{"formula": "reaction Al(Cp)* → Al* + (Cp)* on Al-terminated Ni2Al3(10-11)", "xc": "r2SCAN+rVV10//rev-vdW-DF2", "remark": "the same calculation in rev-vdW-DF2 missed its lab check", "activation barrier relative to the adsorbed reactant [eV]": 0.27, "transition-state energy relative to the gas-phase reactant [eV]": -1.66}
{"formula": "reaction Ru(cymene)(tmm)* → Ru(CH2C(CH)CH2)(cymene)* + H* on Ru(0001) precovered with 10.1 H per nm²", "case": "1.59 nm² cell, cymene: p-cymene, tmm: trimethylenemethane", "xc": "optB88-vdW//rev-vdW-DF2", "remark": "the same calculation in rev-vdW-DF2 missed its lab check on clean surfaces' barriers; the search may have missed a lower arrangement of the layer", "activation barrier relative to the adsorbed reactant [eV]": 0.32}
{"formula": "CH3OH(ads) → CH3O(ads) + H(ads) on Mo(110) at an O precoverage of 8.0 nm⁻²", "case": "simulation cell of 1.12 nm² in the surface plane", "xc": "RPBE//rev-vdW-DF2", "activation barrier relative to the adsorbed reactant [eV]": 0.76, "reverse activation barrier from the separately adsorbed products [eV]": 1.73, "ΔEa,app (covered − clean), with gas-phase reference states [eV]": 0.42}
{"formula": "step CH2NCCH* → CHCN* + CH2* on the θ phase of CuAl2, (101) facet, Al/Cu-terminated", "xc": "rev-vdW-DF2", "remark": "this method missed its lab check", "activation barrier relative to the adsorbed reactant [eV]": 1.07, "transition-state energy relative to the gas-phase reactant [eV]": -1.53}
{"formula": "RuCl2(CO)3(a) → RuCl2(CO)2(a) + CO(a) on Al-terminated RuAl(100) with 1.9 adsorbed CH3CH(CH2)CH3 per nm²", "case": "simulation cell of 1.07 nm² in the surface plane", "xc": "RPBE//rev-vdW-DF2", "remark": "it may split as it lands", "activation barrier relative to the adsorbed reactant [eV]": 1.40}
{"formula": "reaction Ir(EtCp)(chd)* → Ir(chd)* + (EtCp)* on Ir(211)", "case": "chd: 1,3-cyclohexadiene", "xc": "rev-vdW-DF2", "remark": "this method missed its lab check; an adsorbate's ring lies on the surface, and has nearly left its metal", "activation barrier relative to the adsorbed reactant [eV]": 0.11}
{"formula": "loss of one H from SiHOC(CF3)(CHC(CF3)(O))* to form SiOC(CF3)(CHC(CF3)(O))* and H* on rhodium (100)", "xc": "r2SCAN+rVV10//rev-vdW-DF2", "remark": "the same calculation in rev-vdW-DF2 missed its lab check; further bonds break past the saddle", "activation barrier relative to the adsorbed reactant [eV]": 0.63}
{"formula": "bromine loss from adsorbed SiBrN(CH3)2 (SiBrN(CH3)2* → SiN(CH3)2* + Br*) on the Si/Ti-terminated C54-TiSi2(131) slab with bulk axes a < b < c", "xc": "r2SCAN+rVV10//rev-vdW-DF2", "remark": "the same calculation in rev-vdW-DF2 missed its lab check; a pose with a barely broken bond is lower; an earlier saddle may be higher", "activation barrier relative to the adsorbed reactant [eV]": 0.28}
{"formula": "ZrI3(ads) → ZrI2(ads) + I(ads) on Al-terminated D023-ZrAl3(110)", "xc": "r2SCAN+rVV10//rev-vdW-DF2", "remark": "the same calculation in rev-vdW-DF2 missed its lab check", "activation barrier relative to the adsorbed reactant [eV]": 0.23}
{"formula": "elementary step Hf(N(CH3)2)2(C5H5)* → Hf(N(CH3)2)2* + C5H5* over HfN(100) with mixed Hf/N termination", "xc": "optB88-vdW//rev-vdW-DF2", "remark": "the same calculation in rev-vdW-DF2 missed its lab check; the barrier may be too low, as DFT didn't follow the whole path; a much lower path may exist; DFT didn't follow the whole path", "activation barrier relative to the adsorbed reactant [eV]": 1.17}
{"formula": "dissociation of adsorbed SiCl2I2 into adsorbed SiCl2I and I on the Co/Si-terminated CoSi2(110) surface", "xc": "r2SCAN+rVV10//rev-vdW-DF2", "remark": "the same calculation in rev-vdW-DF2 missed its lab check", "activation barrier relative to the adsorbed reactant [eV]": 0.37, "transition-state energy relative to the gas-phase reactant [eV]": -0.70}
{"formula": "the reaction Pt(CH2CHCH2)2* → Pt(CH2CHCH2)(CH2CHCH)* + H* on Pt(111)", "xc": "rev-vdW-DF2", "remark": "this method missed its lab check", "activation barrier relative to the adsorbed reactant [eV]": 0.87, "transition-state energy relative to the gas-phase reactant [eV]": -2.40}
{"formula": "the reaction SiH3N(CH3)2* → N(CH3)2* + SiH3* on Ni/Si-terminated NiSi(111) precovered with 3.5 N(CH3)2 per nm²", "case": "1.16 nm² cell", "xc": "RPBE//rev-vdW-DF2", "remark": "an adsorbed state may be short-lived; the barrier may be far too high, as the path may not begin at the reactant's lowest pose; the layer rearranges into a higher form than its reference, and a lower one may exist; getting through the layer probably has a higher barrier; the reactant is unbound in this method, so this means little", "activation barrier relative to the adsorbed reactant [eV]": 2.09}
{"formula": "reaction AlH(iPr-amd)* → AlH* + iPr-amd* on Al/Cu-terminated η2-CuAl(001) (axes b < c < a)", "case": "iPr-amd: N,N'-diisopropylacetamidinate", "xc": "optB88-vdW//rev-vdW-DF2", "remark": "the same calculation in rev-vdW-DF2 missed its lab check; the barrier may be far too high, as the path may not begin at the reactant's lowest pose", "activation barrier relative to the adsorbed reactant [eV]": 1.01}
{"formula": "SiCl4(ads) → SiCl3(ads) + Cl(ads) on tetragonal WSi2(112) (Si termination, Cl precoverage 8.0 nm⁻²)", "case": "simulation cell of 1.24 nm² in the surface plane", "xc": "r2SCAN+rVV10//rev-vdW-DF2", "remark": "the same calculation in rev-vdW-DF2 missed its lab check on clean surfaces' barriers; the surface itself rearranges; the layer has a lower arrangement that the search missed; the barrier may be too high, as the path starts above the reactants' lowest state; the layer rearranges into a higher form than its reference, and a lower one may exist; may include a further rebuilding of the surface", "activation barrier relative to the adsorbed reactant [eV]": 3.22}
{"formula": "reaction AlH3(N(CH3)3)* → AlH2(N(CH3)3)* + H* on Al/Rh-terminated RhAl(110) precovered with 3.0 PF3 per nm²", "case": "simulation cell of 1.01 nm² in the surface plane", "xc": "optB88-vdW//rev-vdW-DF2", "remark": "the same calculation in rev-vdW-DF2 missed its lab check on clean surfaces' barriers", "activation barrier relative to the adsorbed reactant [eV]": 0.07, "transition-state energy relative to the gas-phase reactant [eV]": -2.88, "ΔEa,app (covered − clean), with gas-phase reference states [eV]": 0.06}
{"formula": "reaction Mo(cyclo[CCHCHCHCHCH])(C6H6)* → Mo(C6H6)* + cyclo[CCHCHCHCHCH]* on Mo/Si-terminated tetragonal MoSi2(110)", "xc": "rev-vdW-DF2", "remark": "this method missed its lab check", "activation barrier relative to the adsorbed reactant [eV]": 0.77}